Calculated properties

W₂S₃Se in P3m1, neutral V_W center (next to 6 S), supercell of 24 atoms; PBE+D3(BJ); mean radial shift ⟨Δr⟩ of the defect's first neighbours (negative if inward): 0.012 Å; largest atomic shift in the host crystal: 0.084 Å